{"compound": "ScMgGa4", "space_group": "Immm, No. 71", "method": "r²SCAN", "density of states at the Fermi level [per eV per atom]": 0.35}
{"compound": "Na3NiGa2O6", "space_group": "C2/m, No. 12", "method": "r2SCAN+U", "electron density-of-states effective mass [m0]": 13, "conduction band effective density of states Nc at room temperature [cm⁻³]": 1.2e+21, "energy difference from the first conduction band to the next with the same spin [eV]": 1.59, "effective mass of a hole (m*h) [m0]": 17, "hole DOS mass mdh [m0]": 10, "VB effective density of states at room temperature [cm⁻³]": 7.9e+20}
{"compound": "ThTl3", "space_group": "Pm-3m, No. 221", "method": "r²SCAN", "unscreened plasma energy of the conduction electrons [eV]": 6.47, "energy of the lowest plasmon mode [eV]": 11.10, "−ε′/ε″ (633 nm)": 0.87, "fraction of incident sunlight absorbed by an opaque specimen [%]": 29, "VLT (10 nm film) [%]": 27, "mean imaginary part of the interband dielectric function from 800 to 2500 nm": 39}
{"compound": "CaYCuSi3", "space_group": "Fmmm, No. 69", "method": "r²SCAN", "average Ca Bader charge [e]": 1.38, "average Y Bader charge [e]": 1.69, "average Cu Bader charge [e]": -0.75, "average Si Bader charge [e]": -0.77}
{"compound": "MgSc2HfO6", "space_group": "R3, No. 146", "method": "HSE", "calculated band-gap energy [eV]": 6.4}
{"compound": "Cs2Ag2TiSe4", "space_group": "C222, No. 21", "method": "r2SCAN+rVV10", "CBM effective mass [m0]": 0.90}
{"compound": "SrRh2SnP", "space_group": "P4/nmm, No. 129", "method": "r²SCAN", "EFG tensor eigenvalue Vzz for P [×10²¹ V/m²]": -2.93, "P-site field-gradient asymmetry parameter": 0.00}
{"compound": "RhPd2Ga3", "space_group": "P4/mmm, No. 123", "method": "r²SCAN", "Rh-4d N(EF) per eV per Rh atom": 0.38, "Pd-4d N(EF) per eV per Pd atom": 0.24, "Ga-4s N(EF) per eV per Ga atom": 0.14, "Ga-4p N(EF) per eV per Ga atom": 0.22}
{"compound": "BaNiIrGe2", "space_group": "I-4m2, No. 119", "method": "r²SCAN", "n(Ba 5p) per atom summed over filled states": 6.0, "occupied Ba 5p band center relative to the Fermi level [eV]": -14.16, "n(Ni 3d) per atom summed over filled states": 8.9, "occupied Ni 3d band center relative to the Fermi level [eV]": -2.26, "n(Ir 5d) per atom summed over filled states": 8.1, "occupied Ir 5d band center relative to the Fermi level [eV]": -3.46}
{"compound": "BaSr2In2", "space_group": "P4/mbm, No. 127", "method": "r²SCAN", "ε2^inter(3 eV)": 3.6, "ε2^inter(5 eV)": 4.3}
{"compound": "CaPt2Au4", "space_group": "I4/mmm, No. 139", "method": "r²SCAN", "remark": "metallic, and in good metals electrons carry most of the heat", "K/G": 3.94, "vl [km/s]": 3.53, "sound velocity vT (shear mode) [km/s]": 1.54, "average elastic wave velocity vm [km/s]": 1.74, "ΘD [K]": 195, "minimum lattice thermal conductivity [W/m-K]": 0.52}
{"compound": "Y10Sn3Sb3", "space_group": "P-62m, No. 189", "method": "r²SCAN", "n(Sb 5s) per atom summed over filled states": 1.5, "occupied Sb 5s band center relative to the Fermi level [eV]": -10.04, "n(Sb 5p) per atom summed over filled states": 3.7, "occupied Sb 5p band center relative to the Fermi level [eV]": -3.26}
{"compound": "V2MoRh", "space_group": "Cmcm, No. 63", "method": "r²SCAN", "bulk modulus [GPa]": 228}
{"compound": "Na4DyPu3S8", "space_group": "R-3m, No. 166", "method": "r²SCAN", "closest Dy–S contact distance [angstrom]": 2.76, "closest Pu–S contact distance [angstrom]": 2.80, "closest Na–S contact distance [angstrom]": 2.93}
{"compound": "HfZrS3", "space_group": "C2/m, No. 12", "method": "r²SCAN", "C46 [GPa]": 17.7}
{"compound": "Mg3RhAu2Ga3", "space_group": "P-62m, No. 189", "method": "r²SCAN", "spectral position of the reflectivity minimum [nm]": 480, "reflectivity at the dip [%]": 48}